Zn on Hf's site near the interface of amorphous HfO2 on amorphous In3GaZn2O8 (2.5 Å into the amorphous HfO2 from interface 2, at a site bonded to 7 O) was studied in HSE06 (remark: one site in one model; shallow levels aren't counted; includes a wider rearrangement of the stack), where its stable charge with the Fermi level at the VBM of amorphous In3GaZn2O8 equals 0.00 e and its stable charge with the Fermi level at the CBM of amorphous In3GaZn2O8 equals -2 e.